Formula & Symmetry & System & Method & Remark & Result \\
\hline
In₄Ga₃P₂As₅ & R3m, #160 & under biaxial strain of +2.4% in the (0001) plane, other dimensions fixed & GGA-PBE & - & mean distance to the nearest neighbour 2.568 Å; shortest distance from Ga to its first shell of neighbours 2.501 Å; longest distance from Ga to its first shell of neighbours 2.598 Å \\
Al2PAs & R3m & +3.6% biaxial strain in the (0001) plane, other dimensions held & GGA-PBEsol & - & mean distance to the nearest neighbour 2.438 Å; shortest distance from Al to its first shell of neighbours 2.398 Å; longest distance from Al to its first shell of neighbours 2.498 Å \\
Tl₂ClI & Amm2, #38 & under biaxial strain of -2.4% in the (001) plane, other dimensions fixed & rev-vdW-DF2 & - & mean distance to the nearest neighbour 3.143 Å; shortest distance from I to its first shell of neighbours 3.246 Å; longest distance from I to its first shell of neighbours 3.733 Å \\
PtS₂ & - & atomically thin sheet & GGA-PBE & - & mean distance to the nearest neighbour 2.401 Å; height between the outermost atoms 2.459 Å; lattice constant a 3.571 Å; mean distance from the S site to its 3 nearest neighbours 2.401 Å \\
NaMgSb & P4/nmm, #129 & in the NaMgBi lattice & r²SCAN & - & mean distance to the nearest neighbour 3.035 Å; mean distance from the Sb site to its 9 nearest neighbours 3.219 Å \\
W₂V₂S₃Se₅ & Pm, #6 & in the W₂Mo₂S₃Se₅ lattice & PBE+D3(BJ) & - & mean distance to the nearest neighbour 2.414 Å; mean distance from the V site to its 6 nearest neighbours 2.441 Å \\
Pd₃Fe & Pm3̄m, #221 & in the Ni₃Fe lattice & GGA-PBEsol & - & mean distance to the nearest neighbour 2.466 Å; mean distance from the Pd site to its 12 nearest neighbours 2.466 Å \\
WMoS₄ & - & atomically thin sheet, biaxial in-plane strain ε = -1% & GGA-PBE & - & mean distance to the nearest neighbour 2.408 Å; height between the outermost atoms 3.155 Å; shortest distance from Mo to its first shell of neighbours 2.408 Å; longest distance from Mo to its first shell of neighbours 2.413 Å \\
SbNbAs₂Cl₂ & P6̄m2, #187 & - & PBE+D3(BJ) & doubtful & mean distance to the nearest neighbour 2.801 Å; lattice constant a 3.120 Å; lattice constant c 14.80 Å; mean distance from the Sb site to its 12 nearest neighbours 3.094 Å \\
LuVGe₄ & F222, #22 & in the ScVGe₄ lattice & GGA-PBEsol & - & mean distance to the nearest neighbour 2.628 Å; mean distance from the Lu site to its 10 nearest neighbours 2.787 Å \\
BaSrZrPbO₆ & Pmmm, #47 & in the BaSrZrTiO₆ lattice & GGA-PBEsol & - & mean distance to the nearest neighbour 2.177 Å; mean distance from the Pb site to its 6 nearest neighbours 2.047 Å \\
Ba₂TiTaO₆ & P4/mmm, #123 & +3.38% shear, axes [100] and [001] & GGA-PBE & - & mean distance to the nearest neighbour 2.175 Å; shortest distance from Ta to its first shell of neighbours 2.015 Å; longest distance from Ta to its first shell of neighbours 2.037 Å \\
GeSc2Se2Te2 & - & sheet & rev-vdW-DF2 & - & mean distance to the nearest neighbour 2.719 Å; height between the outermost atoms 10.85 Å; lattice constant a 3.964 Å; mean distance from the Sc site to its 6 nearest neighbours 2.823 Å \\
PbGeO₂ & Cm, #8 & in the SnGeO₂ lattice & rev-vdW-DF2 & - & mean distance to the nearest neighbour 2.109 Å; mean distance from the Pb site to its 4 nearest neighbours 2.375 Å \\
ScTaO₄ & Cmc2₁, #36 & ε = +2.4% along [100], all other strain components zero & r²SCAN & - & mean distance to the nearest neighbour 1.972 Å; shortest distance from Sc to its first shell of neighbours 2.096 Å; longest distance from Sc to its first shell of neighbours 2.607 Å \\
SnGeO₄ & Cmmm, #65 & +1.8% shear, axes [001] and [010] & GGA-PBEsol & - & mean distance to the nearest neighbour 1.924 Å; shortest distance from O to its first shell of neighbours 1.883 Å; longest distance from O to its first shell of neighbours 2.080 Å \\
ScGa₂Y₃N₆ & Cm, #8 & in the ScGa₂In₃N₆ lattice & GGA-PBEsol & - & mean distance to the nearest neighbour 2.011 Å; mean distance from the Y site to its 4 nearest neighbours 2.184 Å \\
Cd₂P₂O₇ & C2/m, #12 & in the Cd₂V₂O₇ lattice & GGA-PBE & - & mean distance to the nearest neighbour 1.700 Å; mean distance from the P site to its 4 nearest neighbours 1.572 Å \\
Zr₂V₂WRe & C2/m, #12 & +1.5% shear, axes [010] and [100] & GGA-PBEsol & - & mean distance to the nearest neighbour 2.741 Å; shortest distance from V to its first shell of neighbours 2.581 Å; longest distance from V to its first shell of neighbours 2.629 Å \\
MoO₃ & Cmcm, #63 & ε = +2.4% along [001], all other strain components zero & rev-vdW-DF2 & - & mean distance to the nearest neighbour 1.809 Å; shortest distance from Mo to its first shell of neighbours 1.679 Å; longest distance from Mo to its first shell of neighbours 1.679 Å \\
HfZr3O8 & Pmmm & on the lattice of HfTi3O8 & GGA-PBE & - & mean distance to the nearest neighbour 2.002 Å; mean distance from the Zr site to its 6 nearest neighbours 2.013 Å \\
In3Al3N5P & P3m1 & +1.5% biaxial strain in the (0001) plane, other dimensions held & r²SCAN & - & mean distance to the nearest neighbour 2.018 Å; shortest distance from N to its first shell of neighbours 1.867 Å; longest distance from N to its first shell of neighbours 2.208 Å \\
La₂O₂In₂Se₃S & - & atomically thin sheet & GGA-PBE & - & mean distance to the nearest neighbour 2.527 Å; height between the outermost atoms 12.50 Å; lattice constant a 3.935 Å; mean distance from the In site to its first shell of neighbours 2.774 Å \\
ZrSn₃S₈ & - & atomically thin sheet, biaxial in-plane strain ε = +2.4% & r²SCAN & - & mean distance to the nearest neighbour 2.589 Å; height between the outermost atoms 2.893 Å; shortest distance from Zr to its first shell of neighbours 2.585 Å; longest distance from Zr to its first shell of neighbours 2.643 Å \\